Simulation summary

compound	symmetry	system	functional	computed minimum direct band gap [eV]
trigonal KNaAg2Se2	P-3m1, trigonal	-	M05-2X	3.509
tetragonal CaAl2Te4	P4/nbm, tetragonal	+1% biaxial strain parallel to (001)	HSE06	2.009
tetragonal Ga3PAs2	I-4m2, tetragonal	+2.4% biaxial strain parallel to (001)	LDA (VWN)	0.308
triclinic SiGeO4	P1, triclinic	-0.5% biaxial strain parallel to (100)	HSE06	6.465